Computed values

the second transition state in the aqueous cleavage of the Y-O bond of Y(OH)F(H2O)-OY(OH)2(H2O) (a cluster model of Y2O3) by H3PO4, 3 further explicit waters, etchant at 1 mol/L, a path on which the metal first binds the new group; at this point: Y-O forms | ωB97M-V/SMD//B3LYP-D4 | Wiberg bond index of the Y–O bond to the leaving group: 0.47 | IAO charge on the central Y atom: 1.48 e | intrinsic atomic orbital (IAO) charge of the departing oxygen: -0.83 e | Wiberg bond order (WBO) of the forming yttrium–oxygen bond: 0.12